Computed values

## Mo(c-C(CHCH₃)CHCHCHCHCH)* → Mo* + c-C(CHCH₃)CHCHCHCHCH* on Mo(111)
r²SCAN+rVV10//rev-vdW-DF2 results
remark: this method puts whole depositions too far uphill
ΔE_rxn (species adsorbed separately): 0.22 eV

## the reaction CHC(CF3)O* + O* → CC(CF3)O* + OH* on Ru(0001)
r²SCAN+rVV10//rev-vdW-DF2 results
remark: not checked against measurements
ΔE_rxn (species adsorbed separately): 0.60 eV